First-principles data

| Compound | Symmetry | Case | Functional | Remark | Result |
|---|---|---|---|---|---|
| cubic Ba3RaTe4 | Pm-3m, #221 | - | r2SCAN | - | volume per atom 45 Å³ per atom |
| tetragonal Sn6SiO8 | I-4m2, #119 | Pt on the Sn site (Pt_Sn), 1 in 12 | HSE12 | doubtful | calculated widest gap in the density of states around E_F 1.031 eV |
| triclinic Y6BiAs2S3 | P-1, #2 | neutral vacancy on the S sublattice (V_S) (site 2 of 2), 36-atom cell | r2SCAN | - | average outward displacement of the defect's nearest neighbors 0.047 angstrom; maximum change in position of a host atom 0.082 angstrom |
| tetragonal Ba3IrO7 | P4/mbm, #127 | - | HISS | - | magnetic moment per atom 0.3 Bohr magnetons per atom |
| orthorhombic Au4In2SnSb | Pmm2, #25 | - | r2SCAN | - | mass density 11.97 g/cm3; average nearest-neighbor distance ⟨d_NN⟩ 2.800 angstrom; mean bond length at the In site for 7-fold coordination 2.994 angstrom; mean bond length at the Sn site for 7-fold coordination 2.964 angstrom |
| tetragonal Mg2NbPd3 | P4/mmm, #123 | - | PBEsol | - | average DOS within approximately ±0.2 eV of the Fermi level 0.417 states/eV per atom |
| Mn4IrCoSi2 | P-4m2 | Fe substituting for Ir, 1 in 4 | PBEsol | - | substitutional energy -0.1 eV |
| CrRu2Zn | P4/mmm | - | r2SCAN | - | lattice constant a 2.915 angstrom; cell parameter along the c axis 6.104 angstrom; mass density 10.23 g/cm3; average nearest-neighbor distance ⟨d_NN⟩ 2.541 angstrom; shortest nearest-neighbor distance 2.517 angstrom |
| cubic Ti3Sn | Pm-3m, #221 | Zr on the Sn site (Zr_Sn), 1 in 8 | HSE06 | - | substitutional energy 1.7 eV |
| hexagonal Hf3IrAu2Al3 | P-62m, #189 | - | PET-OMAD-S (machine-learned potential) | - | elastic tensor component C44 86.58 GPa; polycrystalline Poisson's ratio ν (Hill average) 0.313; polycrystalline longitudinal sound velocity 4.260 km s⁻¹; transverse elastic wave velocity in the polycrystal 2.222 km s⁻¹; Θ_D (elastic) 285.0 K |
| ThCr2Si2-type SmCo2Si2 (101) surface | - | 7.2 Å film | SOGGA | - | average DOS within approximately ±0.2 eV of the Fermi level 2.421 states/eV per atom; electron spin polarization in an energy window around E_F 69.05 %; maximum spin magnetic moment on a single atom 5.395 Bohr magnetons |
| monoclinic MgZn3STe3 | Pm, #6 | - | HSE06 | - | volume per atom 28 Å³ per atom |
| orthorhombic YSO | Cmce, #64 | neutral vacancy on the Y sublattice (V_Y), 36-atom cell | r2SCAN+D3(BJ)-ATM | - | calculated widest gap in the density of states around E_F 1.621 eV; calculated electronic gap between occupied and empty levels 0.000 eV |
| Sc2Ti6As3P | Amm2 | - | PBEsol | - | formation energy per atom -1.0 eV per atom |
| tetragonal Ca2AuCu | P4/mmm, #123 | neutral vacancy on the Ca sublattice (V_Ca), 32-atom cell, from the pure elements | r2SCAN | - | E_f 1.9 eV |
| tetragonal La2CdZnAs2O2 | P-4m2, #115 | neutral As antisite on the Zn site (As_Zn), 32-atom cell | r2SCAN0 | - | calculated widest gap in the density of states around E_F 0.478 eV; cell spin magnetic moment 1 Bohr magnetons; maximum spin magnetic moment on a single atom 0.365 Bohr magnetons |
| NbNiB2 | Pnma | (001) surface, 8.1 Å film | r2SCAN | - | surface energy per unit area 3.1 J/m2 |
| HgTl2SnI4 | C2/m | neutral He interstitial, 24-atom cell, from the pure elements | LAK | doubtful: it includes the strain energy of another functional's geometry | E_f 0.5 eV |
| orthorhombic YbNiGa (001) surface | Pnma, #62 | 11.0 Å film | HSEsol | - | work function 2.6 eV |
| TiRu5Al4 | P4/mmm | neutral Ru-on-Al antisite (site 1 of 2), 40-atom cell, from the pure elements | r2SCAN+SOC | doubtful: it includes the strain energy of another functional's geometry | E_f 2.3 eV |
| L12 Pt3In | Pm-3m, #221 | Bi on the Pt site (Bi_Pt), 4.17% Bi | HSE12 | - | average DOS within approximately ±0.4 eV of the Fermi level 0.340 states/eV per atom |
| tetragonal Sc4BiSb2 | I-42d, #122 | neutral H interstitial (H_i), 28-atom cell, from the pure elements | r2SCAN+SOC | doubtful: it includes the strain energy of another functional's geometry | E_f -0.2 eV |
| rhombohedral VMo2C2 (11-20) surface | R-3m, #166 | 10.3 Å film | mBEEF | doubtful: it includes the strain energy of another functional's geometry | surface energy per unit area 2.8 J/m2 |
| tetragonal MnCu4S5 | I-4, #82 | - | HSE06 | - | magnetic moment per atom 0.1 Bohr magnetons per atom |